Calculated properties

Compound; System; Method; Remark; Log10 of the equilibrium fractional coverage by the intact molecule, ignoring reactions (250 °C)
wurtzite CoO(0001) with 5.7 bridging OH per nm² (a model of native cobalt oxide); "tricarbonyl(trimethylenemethane)ruthenium adsorbed on a full inhibitor layer of butanethiol (bound by BuSH + OH* → C4H9S* + H2O; 5.7 per nm²), less one molecule per cell,, in-plane cell area 1.40 nm², pressure of the gas 10 Pa"; transition-state theory on rev-vdW-DF2//r2SCAN+rVV10; "not checked against measurements; this method nearly closes the oxide's gap; with estimated vibrations"; -10.5